Simulation summary

In-Ga-Zn oxide (amorphous, 3:1:2 metal atomic ratio), In atom (neighbours O at 2.03, 2.08, 2.10, 2.16 and 2.49 Å; nearest metal Zn at 3.25 Å), defect-free, quenched sample 3 | r²SCAN ΔSCF (remark: not checked against measurements; a learned potential made the glass) | In 3d XPS binding energy shift vs. the mean over In atoms in the defect-free film: -0.15 eV
InGaZnO₄ in a low-density amorphous state at 5.24 g/cm³, In atom (with a share of the trapped electrons; neighbours O at 2.08, 2.20, 2.25 and 2.32 Å; nearest metal In at 2.74 Å; 4.47 Å from the defect) at interstitial H (charge -1; as a hydroxyl; nearest metals Zn at 2.5 Å, In at 2.7 Å, In at 2.7 Å, Zn at 3.1 Å and In at 3.3 Å) | r²SCAN ΔSCF (remark: not checked against measurements; a learned potential made the glass; it may ionize in a larger cell; metals trap two of the electrons, and in HSE06 such forms are almost never as stable as charge +1; includes a lasting rearrangement of the glass; without the cell's charged background, about 0.2 eV higher per unit of positive charge) | In 3d XPS binding energy shift vs. the mean over In atoms in the defect-free film: -0.73 eV